First-principles data

* N atom adsorbed on Ru(0001) at a NH precoverage of 9.8 nm⁻², A = 1.02 nm²: rev-vdW-DF2 (remark: this method missed its lab check on clean surfaces) formation energy w.r.t. NH3(g) + H2(g) 0.81 eV, shift in adsorption energy vs. the clean surface (positive if weaker) 1.18 eV
* HCOO on CH2CHCH2-precovered Mo(110) (2.7 CH2CHCH2/nm²), A = 1.12 nm²: rev-vdW-DF2 (remark: this method missed its lab check on clean surfaces) reaction energy to form it from the gases H2O, CH4 and H2 -0.11 eV, shift in adsorption energy vs. the clean surface (positive if weaker) 0.05 eV